| formula | symmetry | functional | result |
|---|---|---|---|
| K3(BH4)H2 | P3m1 | PBE | magnetization M 0.0 Bohr magnetons per atom |
| Mn₄Bi₃As | P6̄m2 | r2SCAN | E_form -0.1 eV per atom |